Simulation summary

ScInAl2O6 (scandium indium aluminum oxide) (R3), -3% biaxial (0001) strain at constant perpendicular cell length
functional: DFT-PBE
electron effective mass: 0.46 m_0

MgZnGe2O6 (R3), +2.4% uniaxial strain along [11-20], other dimensions held
functional: DFT-PBEsol
electron effective mass: 0.26 m_0

ZrMg4GeO8 (C2/m)
functional: DFT-PBEsol
electron effective mass: 0.39 m_0

Ge2SeTe (Cm)
functional: DFT-PBEsol
remark: doubtful
electron effective mass: 0.19 m_0